Calculated properties

| Crystal | Case | Functional | Remark | d(C–H) at the TS (bond cleaved) [Å] | Lower limit of the transition-state imaginary frequency [cm^-1] |
|---|---|---|---|---|---|
| adsorbate-free Pt(111) | reaction NMe2* → MeN=CH2* + H* (ligand's decomposition on a metal; following HNMe2 → NMe2* + H), surface supercell of 1.07 nm² | r2SCAN+rVV10 | its electronic state is in doubt | 1.42 | 687 |